{"formula": "amorphous ternary oxide containing gallium and zinc in a mole ratio of 2 to 1", "case": "Ga atom (neighbours O at 1.84, 1.86 and 1.86 Å; H at 1.66 Å; nearest metal Zn at 2.73 Å; 1.66 Å from the defect) at an O vacancy holding one H (charge +1; as H on metal; the missing O was bonded to 3 Ga; nearest metals Ga at 1.8 Å, Ga at 1.9 Å, Ga at 2.9 Å, Ga at 3.5 Å and Zn at 3.5 Å)", "xc": "LAK on r²SCAN geometries", "remark": "such values missed their lab check; a learned potential made the glass", "quadrupole coupling C_Q of ⁷¹Ga [MHz]": -9.8, "field-gradient asymmetry η": 0.69}
{"formula": "amorphous ternary oxide containing gallium and zinc in a mole ratio of 5 to 1", "case": "Ga atom (bonded to 5 O at 1.90 to 1.93 Å), quenched sample no. 5, free of defects", "xc": "r²SCAN with semicore states", "remark": "such values missed their lab check; a learned potential made the glass", "quadrupole coupling C_Q of ⁷¹Ga [MHz]": -16.0}
{"formula": "amorphous ternary oxide containing indium and gallium in a mole ratio of 1 to 5", "case": "Ga atom (bonded to 4 O; to 5 O without the defect; 3.72 Å from the defect) at an O vacancy with one H 3.0 Å away (charge -1; as H on metal; the missing O was bonded to 3 Ga; the metals nearest to the vacant site are Ga at 1.4 Å, Ga at 1.7 Å, Ga at 2.2 Å, Ga at 3.5 Å and Ga at 3.5 Å)", "xc": "r²SCAN", "remark": "such values missed their lab check; a learned potential made the glass; metals trap two of the electrons, and in HSE06 such forms are almost never as stable as charge +1; includes a lasting rearrangement of the glass", "quadrupole coupling C_Q of ⁷¹Ga [MHz]": 26.4, "field-gradient asymmetry η": 0.36}
{"formula": "amorphous ternary oxide containing indium and gallium in a mole ratio of 1 to 2", "case": "Ga atom (bonded to 5 O; 3.97 Å from the defect) at interstitial H (charge -1; as H on metal; nearest metals Ga at 1.6 Å, In at 1.9 Å, Ga at 2.9 Å, Ga at 3.3 Å and In at 3.6 Å)", "xc": "LAK on r²SCAN geometries", "remark": "such values missed their lab check; a learned potential made the glass; usually not the lowest form at this charge", "quadrupole coupling C_Q of ⁷¹Ga [MHz]": 12.9}